DFT results

Ca<sub>4</sub>Ag<sub>3</sub>Ge (space group R-3m)
functional: r2SCAN
lattice parameter a: 5.153 Å
lattice parameter c: 25.62 Å

Lu<sub>2</sub>S<sub>2</sub>Te (space group Immm)
functional: r2SCAN
lattice parameter a: 4.079 Å
unit cell dimension b: 5.255 Å
lattice parameter c: 13.14 Å

kotulskite (palladium monotelluride) (space group P6<sub>3</sub>/mmc), Mg-on-Pd substitution, on 1 of 16 sublattice sites
functional: r2SCAN
lattice parameter a: 4.205 Å
lattice parameter c: 5.741 Å
mean dopant-site bond length (CN = 8): 2.890 Å
lattice volume change on a per-atom basis: 1.175 %

Ba<sub>4</sub>PBiO (space group I4mm)
functional: r2SCAN
lattice parameter a: 5.179 Å
lattice parameter c: 18.37 Å

beta-zinc molybdate, Rh-on-Mo substitution, on 1 of 4 sublattice sites
functional: HSE06
lattice parameter a: 4.679 Å
unit cell dimension b: 5.717 Å
lattice parameter c: 4.918 Å
mean dopant-site bond length (CN = 4): 1.877 Å
lattice volume change on a per-atom basis: -0.487 %

Zn<sub>2</sub>SSe (space group Pmc2<sub>1</sub>)
functional: r2SCAN
lattice parameter a: 3.904 Å
unit cell dimension b: 6.770 Å
lattice parameter c: 12.78 Å

BaNi<sub>2</sub>Ge (space group R-3m)
functional: r2SCAN
lattice parameter a: 4.129 Å
lattice parameter c: 16.63 Å

dihafnium silicide (Hf<sub>2</sub>Si) (space group I4/mcm), Li-on-Hf substitution, on 1 of 16 sublattice sites
functional: r2SCAN
lattice parameter a: 6.544 Å
lattice parameter c: 5.178 Å
mean dopant-site bond length (CN = 15): 3.171 Å
lattice volume change on a per-atom basis: -0.273 %